Calculated properties

Crystal, Symmetry, Method, Remark, Formation energy from the elements [eV/atom]
NbW, Fd-3m, PET-OMat-S (machine-learned potential), -, -0.04
tetragonal Mg3WRh4, "I4/mmm, #139", r2SCAN, -, -0.47
rhombohedral SrCaBi2O6, "R3, #146", r2SCAN, doubtful: this method may have relaxed the cell to another structure than the given one, -2.01
tetragonal Pb2CdS2Se, "I4/mmm, #139", r2SCAN+rVV10, -, -0.70
orthorhombic TiWGe4, "F222, #22", BEEF-vdW, doubtful: it includes the strain energy of another functional's geometry, -0.07
monoclinic MoReS4, "Pm, #6", rVV10, -, -0.70
triclinic BiSb3Se8, "P1, #1", rev-vdW-DF2, -, -0.21
tetragonal VNi2Al3, "P4/mmm, #123", r2SCAN, -, -0.56
LaAlTa2O8, Cm, AM05, doubtful: it includes the strain energy of another functional's geometry, -2.94
monoclinic La6SbBi5, "C2/m, #12", PET-OMat-S (machine-learned potential), -, -1.07
orthorhombic Ag6Cu, "Immm, #71", PBEsol, doubtful: a reported test of magnetic order or of stability may not show what is said of it, 0.05
orthorhombic Ca2Pb4Te2Se3S, "Pmmm, #47", LDA, doubtful: it includes the strain energy of another functional's geometry, -0.92
KLiHgF6, P312, PBEsol, -, -1.79
tetragonal YLuCu4O8, "I-4, #82", SevenNet-l3i5 (machine-learned potential), -, -1.68
VTe3, P21/m, rev-vdW-DF2, -, -0.19
orthorhombic Zr8Sn2C4SbAs, "Imm2, #44", PBEsol, -, -0.92
Co6Ni7Cu, P3m1, HSE06, doubtful: the cell isn't fully relaxed, -0.06
orthorhombic Ag2Nb3Se6Te, "Amm2, #38", HSE06, doubtful: it includes the strain energy of another functional's geometry, -0.78
trigonal Sr2Ag6Sn, "P-3m1, #164", r2SCAN+D3(BJ)-ATM, doubtful: it includes the strain energy of another functional's geometry, -0.24
orthorhombic CuCN2, "Cmcm, #63", PBEsol, doubtful: two programs disagree under PBEsol, 0.31
trigonal Au7In6Sb2, "P-3m1, #164", SOGGA, doubtful: it includes the strain energy of another functional's geometry, -0.09
hexagonal YGaO3, "P63cm, #185", r2SCAN+rVV10, doubtful: it includes the strain energy of another functional's geometry, -3.07
LaZn2GeN, Cmcm, optPBE-vdW, -, -0.58
monoclinic RhSb3Se4S4, "C2/m, #12", r2SCAN+D3(BJ), -, -0.32